First-principles data

[r2SCAN] Ba1 O2 Te1 Zr1 (P4mm): atomic volume = 23 Å³/atom
[r2SCAN] Co3 Fe1 Ge4 Ta4 (P4̄3m): shear modulus of elasticity = 108 GPa, Young's modulus = 275 GPa
[r2SCAN, from the Fermi surface] Ni2Si (Pnma): mean plasma frequency = 4.40 eV [observed: plasma energy 2.4 eV (optical)]
[r2SCAN] As2 Ca1 Pd2 (I4/mmm): atomic volume = 19 Å³/atom
[HSE06 with spin-orbit coupling where it matters, at 300 K] Th2N2Te (I4/mmm): density of states effective mass of holes calculated with the HSE06 hybrid functional = 0.41 m_0
[the study of a defect (r2SCAN+rVV10, against HSE06's band edges, with one trapped carrier's self-interaction removed)] Al6 As4 Mg1 Se4 (I4̄2m), Be atom occupying an Al lattice site: defect formation energy at mid-gap under the most favorable growth conditions = 0.72 eV
[the study of adsorption in HSE06+D4 (starting from r2SCAN's structures)] (112̄0) F6 Rb1 Re1 surface (R3̄): HSE06-D4 E_ad of H = -0.56 eV
[r2SCAN] K1 N7 P4 (Pnma): shear modulus of elasticity = 90 GPa, Young's modulus = 219 GPa
[r2SCAN+rVV10] B5 Ba10 Cu1 N12 (Imma): magnetization M = 0.0 μB/atom
[PBEsol, at the ground state's structure] B1 K2 N2 O4 Y3 (R3̄m): Ce(III) 5d level depth below E_C (est.) = 0.43 eV
[r2SCAN] Ca1 Ge38 Se32 Tc1 Te8 (P1): shear modulus of elasticity = 13 GPa, Young's modulus = 29 GPa
[r2SCAN+rVV10] Mn2 O6 Sn1 (P3̄1m): mass per unit volume = 6.03 g/cm3, energy above the lowest-energy combination of other phases = 3 meV/atom, cohesive energy of the solid = 5.09 eV atom⁻¹
[r2SCAN] (103) As4 Cu1 Fe3 Sr2 surface (P4₂/mcm): E_vac − E_F = 3.8 eV
[r2SCAN] C40 TaGe₂: theoretical energy band gap = 0.0 eV [observed: band gap 0 eV (C40, a metal, no gap)]
[HSEsol] ordered In₁.₅Al₀.₅F₃ (Immm): magnetization M = 0.0 μB/atom
[r2SCAN+U] As2 Fe1 K1 O7 (P2₁/c): formation energy from the elements = -1.7 eV atom⁻¹
[r2SCAN] O12 Sc5 Tl3 (R3): theoretical energy band gap = 1.9 eV
[r2SCAN] Al1 Mo1 Re2 (Fm3̄m): K_0 = 288 GPa
[r2SCAN] Cu2 Mo1 Pd1 Te4 (P4̄2m): shear modulus of elasticity = 22 GPa, Young's modulus = 56 GPa
[revTPSS] Pt1 Ta1 W1 (P4/nmm): magnetization M = 0.0 μB/atom
[r2SCAN] Li1 O6 Pr2 Sb1 (P2₁/c), H interstitial defect (remark: 4f moments left out): interstitial hydrogen binding energy = -1.86 eV, lattice volume expansion due to a single hydrogen interstitial = 14.2 Å3, Δμ_tot of the cell upon incorporation of a single H atom = 1 μ_B
[r2SCAN+rVV10] La2ReO4Cl2 (Cmmm), (100) surface: surface energy per unit area = 0.4 J/m²
[HSE06+D3] H1 In1 O2 (Pmn2₁): magnetization M = 0.0 μB/atom
[HSE06] KAg2TaS4 (Ama2): theoretical energy band gap = 3.1 eV